formula & case & theory & remark & ΔE‡ relative to the separated reactants [eV] & activation barrier from the adsorbed state [eV] \\
\hline
amorphous SiO2 with 4.1 OH per 100 Å² of surface & reaction [C6H4N3]* + MoO2Cl2 → Cl* + [C6H4N3]MoO2Cl at a full inhibitor layer of benzotriazole (bound by benzotriazole + OH* → C6H4N3* + H2O; 2.1 per nm²), less one molecule per cell,, 1.45 nm² supercell & rev-vdW-DF2//r2SCAN+rVV10 & not checked against measurements; an unconfirmed saddle; one patch of a glass that a learned potential made; the reference layer relaxed to a lower form; the slab has a lower form & 0.84 & 1.44 \\